rhombohedral NaVN2 (R-3m, rhombohedral) by DFT-HSE06 => calculated band-gap energy 0.27 eV
BaMnZnP2 (I-4m2) by r2SCANh => formation energy -0.96 eV per atom
tetragonal BaMgSbF (P4/nmm, tetragonal) by DFT-HSE06 => calculated band-gap energy 1.75 eV
monoclinic Sc3Hf2Se6 (C2/m, monoclinic) by r2SCAN+rVV10, from the optical spectrum => ħω_p (Drude) 3.24 eV
IrBe3 (I4/mmm) by DFT-r2SCAN => density 9.43 g cm⁻³, cohesive energy Ec 5.06 eV per atom, density of states at the Fermi level 0.261 per eV per atom
tetragonal CsAgCl2 (P4/nmm, tetragonal) by DD-r2SCANH with spin-orbit coupling => DD-r²SCANH direct–fundamental gap difference Eg,dir − Eg 0.37 eV
1T-TaS2 (P-3m1) by r2SCAN, for the best-conducting or the mean polarisation => photon energy at which the interband ε2 reaches 1 for the best-conducting or the mean polarization 0.59 eV
orthorhombic ZrNCl (zirconium nitride chloride) (Pmmn, orthorhombic), temperature: 300 by Boltzmann equation in PET-MAD, on a structure that the potential relaxed and DFT didn't => isotropic average of the lattice thermal conductivity κl at 300 K from MLP-based BTE calculations 5.35 W/m-K, lattice thermal conductivity along the most conductive direction at 300 K from the Boltzmann transport equation with a machine-learned potential 9.23 W/m-K, direction-averaged LTC in the isotopically pure limit at 300 K (MLP-based phonon BTE) 5.48 W/m-K, avg. phonon linewidth/frequency (300 K, BTE, ML potential) 4.5 %, off-diagonal fraction κOD/κL at 300 K (phonon Boltzmann transport, MLFF) 2 %, 4-phonon scattering normalised by total scattering for heat-transporting modes at 300 K (phonon Boltzmann equation, MLFF) 17 %